Computed values

According to DD-PBE0, interstitial oxygen in amorphous Ga2O3 (at a site where it rests at charge 0 as a peroxide ion, with O bonded to Ga at 2.14 Å, Ga at 2.16 Å, and O bonded to Ga at 1.84 Å) (remark: a learned potential made the glass; not checked against measurements, and a related check on crystals missed; one site in one model) has a (2-/0) charge transition level below the CBM of 2.26 eV and a (2-/0) charge transition level above the VBM of 2.66 eV. At the r²SCAN level, an O atom (bonded to 3 In and 1 Ga; 3.29 Å from the defect) at interstitial H (charge -1; as H on metal; nearest metals Zn at 1.7 Å, In at 1.9 Å, Zn at 2.4 Å, In at 3.1 Å and Ga at 3.5 Å) in amorphous InGaZnO4 (remark: such values missed their lab check; a learned potential made the glass; usually not the lowest form at this charge; the sign means little, as η is near 1) shows a ¹⁷O quadrupole coupling C_Q (eQV_zz/h) of -2.24 MHz and an asymmetry parameter η of the electric field gradient tensor of 0.98. According to PBE0-D3(BJ)//ωB97X-D3(BJ), F-atom loss on electron ionization of gaseous ZrF(OH)2 (products: Zr(OH)2⁺ + F + 2 e⁻) (remark: not checked against measurements) has a thermochemical threshold Eth(0 K) of 12.93 eV. According to HISS, a Si dangling bond (backed by two Si and one O) near the interface of HfO2/SiO2 on Si(001) (model 2) (0.5 Å into the Si from interface 1, the upper (001) face of Si against SiO2, total charge 0, reaction: Si• + H2 → Si-H + H) (remark: one path at one site in one model; the released atom ends up bonded, not free; the same calculation in HSE06 missed its lab check) has a ΔEIS vs. DB⁰ + H2(g) of -0.02 eV, a ΔETS vs. DB⁰ + H2(g) of 1.01 eV, an EFS − E(DB⁰) − E(H2, gas) of -1.14 eV and a reaction energy at infinite separation of reactants and products of 0.81 eV.